Simulation summary

Formula & Case & Functional & Remark & Thermochemical threshold energy at 0 K [eV] \\
\hline
gas-phase ion-pair formation e⁻ + BH(NMe3) → BH⁻ + NMe3⁺ + e⁻ & - & PBE0-D3(BJ)//ωB97X-D3(BJ) & not checked against measurements; a ground state's spin is unsure & 8.38 \\
gas-phase ion-pair formation e⁻ + SnMe2F → SnMeF⁺ + CH3⁻ + e⁻ & - & r2SCAN-D4//ωB97X-D3(BJ) & not checked against measurements & 9.90 \\
gas-phase negative ion formation via e⁻ + TaCl$_{4}$(OCH$_{2}$CF$_{3}$) → TaCl$_{3}$(OCH$_{2}$CF$_{3}$)⁻ + Cl & - & r2SCAN-D4//ωB97X-D3(BJ) & not checked against measurements & 2.29 \\
gas-phase dissociative electron attachment e⁻ + Zr(NMe2)3 → Zr(NMe2)2⁻ + NMe2 & - & r2SCAN-D4//ωB97X-D3(BJ) & not checked against measurements & 3.40 \\
gas-phase dissociative electron attachment e⁻ + BHEt → BH⁻ + C2H5 & - & ωB97M-V//ωB97X-D3(BJ) & not checked against measurements & 3.26 \\
gas-phase DEA reaction SbBr$_{3}$ + e⁻ → SbBr$_{2}$ + Br⁻ & - & r2SCAN-D4//ωB97X-D3(BJ) & not checked against measurements & -0.53 \\
dipolar dissociation (DD) channel e⁻ + SiF$_{3}$ → F⁻ + [SiF$_{2}$]⁺ + e⁻ (gas phase) & - & ωB97M-V//ωB97X-D3(BJ) & not checked against measurements & 11.73 \\
neutral loss of CO on electron ionization of gaseous Fe(CO)$_{4}$(PH$_{3}$) (products: Fe(CO)$_{3}$(PH$_{3}$)⁺ + CO + 2 e⁻) & - & B2GP-PLYP-D3(BJ)//ωB97X-D3(BJ) & not checked against measurements; the double hybrid and the other functionals disagree; a ground state's spin is unsure & 10.33 \\
gas-phase dissociative ionization e⁻ + CF3CHFCF3 → i-C3F7 + H⁺ + 2 e⁻ & parent molecule: 1,1,1,2,3,3,3-heptafluoropropane & B2GP-PLYP-D3(BJ)//ωB97X-D3(BJ) & this method's mean absolute error is over its lab check's limit & 17.84 \\
dissociative ionization of gas-phase SiCl$_{2}$BrI by electron impact to give SiCl$_{2}$Br⁺ + I + 2e⁻ & - & r2SCAN-D4//ωB97X-D3(BJ) & not checked against measurements & 10.79 \\
dissociative ionization of gas-phase SnBrI by electron impact to give SnI⁺ + Br + 2e⁻ & - & r2SCAN-D4//ωB97X-D3(BJ) & not checked against measurements & 10.41 \\
NF⁻ production from N$_{2}$F$_{2}$ by gas-phase dissociative attachment (neutral fragment NF) & parent molecule: difluorodiazene & r2SCAN-D4//ωB97X-D3(BJ) & not checked against measurements & 3.58 \\
electron attachment to an isolated C$_{2}$F$_{3}$ molecule with dissociation into neutral CF$_{2}$ and the CF⁻ anion & parent molecule: trifluorovinyl radical & PBE0-D3(BJ)//ωB97X-D3(BJ) & not checked against measurements & 2.59 \\
the gas-phase dissociative electron attachment e⁻ + HfMeF → HfF⁻ + CH3 & - & r2SCAN-D4//ωB97X-D3(BJ) & not checked against measurements; the spin-orbit correction may lower a closed shell slightly too much & 2.65 \\
gas-phase ion-pair formation e⁻ + SiCpMe2 → SiMe2⁺ + Cp⁻ + e⁻ & - & ωB97M-V//ωB97X-D3(BJ) & not checked against measurements & 7.82 \\
gas-phase ion-pair formation e⁻ + PGMEA → CH3OCH2CH(O)CH3⁻ + CH3CO⁺ + e⁻ & parent molecule: 1-methoxy-2-propyl acetate & B2GP-PLYP-D3(BJ)//ωB97X-D3(BJ) & not checked against measurements & 9.18 \\
gas-phase DEA reaction SiHF$_{2}$I + e⁻ → SiF$_{2}$I + H⁻ & - & r2SCAN-D4//ωB97X-D3(BJ) & not checked against measurements & 3.07 \\
gas-phase dissociative electron attachment e⁻ + Ge(NHMe)4 → Ge(NHMe)3 + NHMe⁻ & - & B2GP-PLYP-D3(BJ)//ωB97X-D3(BJ) & not checked against measurements & 3.08 \\
dissociative ionization of gas-phase HfF$_{2}$ by electron impact to give HfF⁺ + F + 2e⁻ & - & CCSD(T)//ωB97X-D3(BJ) & not checked against measurements; the spin-orbit correction may lower a closed shell slightly too much & 14.02 \\
the gas-phase dissociative electron attachment e⁻ + Hf(O)H2 → Hf(O)H + H⁻ & - & B2GP-PLYP-D3(BJ)//ωB97X-D3(BJ) & not checked against measurements & 2.41 \\
the gas-phase dissociative ionization e⁻ + BMe2(O2CH) → BMe2⁺ + O2CH + 2 e⁻ & - & ωB97M-V//ωB97X-D3(BJ) & not checked against measurements & 11.66 \\
the gas-phase dissociative ionization e⁻ + BF3(NHMe2) → BF2(NHMe2)⁺ + F + 2 e⁻ & - & PBE0-D3(BJ)//ωB97X-D3(BJ) & not checked against measurements & 12.16 \\
gas-phase ion-pair formation e⁻ + Ga(OMe)3 → Ga(OMe)2⁻ + OCH3⁺ (rearranged) + e⁻ & - & ωB97M-V//ωB97X-D3(BJ) & not checked against measurements & 8.56 \\
gas-phase negative ion formation via e⁻ + Ga(GeH$_{3}$)Cl$_{2}$ → Ga(GeH$_{3}$)Cl⁻ + Cl & - & PBE0-D3(BJ)//ωB97X-D3(BJ) & not checked against measurements & 1.94 \\